PBEsol ΔSCF on r²SCAN+rVV10 geometries predicts that a surface O atom (bonded to H and Si, and to Hf of the adsorbate; level with the adsorbate-free surface's top heavy atom) beside the adsorbed product of the step O-HfCl3* + iPrOH → O-HfCl2(OiPr)* + HCl (earlier: HfCl4 binds at O-H and loses Cl as HCl) on (101) face of alpha-cristobalite SiO<sub>2</sub> carrying 4.9 hydroxyls per square nanometre as single silanols (adsorbed at a surface density of 0.61 × 10¹⁴ per cm²) (remark: its lab check passed, but had no case like this; the product may have lower forms) has a binding energy E<sub>b</sub> of the oxygen 1s level with respect to the vacuum level of the surface without adsorbates (calibrated to one measured line) of 539.13 eV and an O 1s core-level shift with respect to the substrate line of 1.19 eV.

PBEsol ΔSCF on r²SCAN+rVV10 geometries predicts that a surface O atom (bonded to H and Al, and to Al of the adsorbate; donating an H bond to O; 0.2 Å above the adsorbate-free surface's top heavy atom) beside the adsorbed product of the step O-AlEt2* + H2O → O-AlEt(OH)* + C2H6 (earlier: AlEt3 monomer binds at O-H and loses Et as C2H6) on hydroxyl-terminated α-Al<sub>2</sub>O<sub>3</sub>(0001) at a bridging OH coverage of 15.3 nm⁻² (adsorbed at a surface density of 0.73 × 10¹⁴ per cm²) (remark: its lab check passed, but had no case like this; the product may have lower forms) has a binding energy E<sub>b</sub> of the oxygen 1s level with respect to the vacuum level of the surface without adsorbates (calibrated to one measured line) of 536.17 eV and an O 1s core-level shift with respect to the substrate line of 1.83 eV.

PBEsol ΔSCF on r²SCAN+rVV10 geometries gives an O atom (in C5MoO5; bonded to C; O-C 1.14 Å; one of 2 alike) of the adsorbed product of the step Mo(CO)6 → Mo(CO)5* + CO on hydroxylated monoclinic HfO<sub>2</sub>(-111) surface (2.3 terminal OH/nm², 2.3 bridging OH/nm²) (adsorbed at a surface density of 0.76 × 10¹⁴ per cm²) (remark: its lab check passed, but had no case like this; the product may have lower forms) a binding energy E<sub>b</sub> of the oxygen 1s level with respect to the vacuum level of the surface without adsorbates (calibrated to one measured line) of 538.59 eV and an O 1s core-level shift with respect to the substrate line of 3.24 eV.